Formula, Case, Method, Result
intermediate in the gas-phase formation of HfH(CH3O)3 and AlH2(CH3O) from Hf(CH3O)4 and AlH3 via ligand exchange, "singlet, with both the old and the new bonds", ωB97X-D3(BJ), entropy at 298 K and 1 bar relative to the separated reactants -138.5 J/(mol K); Hf-Al distance (additional bond between the two reactants) 3.04 Å; Hf-Al Mayer bond order (additional bond between the two reactants) 0.17; total Hirshfeld charge on the first reactant's atoms 0.14 e
reactant complex of the gas-phase protolysis Ir(C2H4)2Cp + HCOOH → Ir(C2H4)2(HCOO) + CpH, singlet, ωB97X-D3(BJ), entropy at 298 K and 1 bar relative to the separated reactants -161.6 J/(mol K); total Hirshfeld charge on the first reactant's atoms 0.06 e